First-principles data

Ni(CH2CHCH2)Cp adsorbed on Si-terminated NiSi2(111) precovered with 7.8 Cl per nm², 1.15 nm² cell | r2SCAN+rVV10//rev-vdW-DF2 (remark: the same calculation in rev-vdW-DF2 missed its lab check on clean surfaces) | formation energy (against Ni(CH2CHCH2)Cp(g)): -0.73 eV